Calculated properties

SCAN run on pyrite-type manganese disulfide finished: lattice parameter along the a axis = 6.039 Å [measured: a = 6.108 Å (pyrite, 343 K)]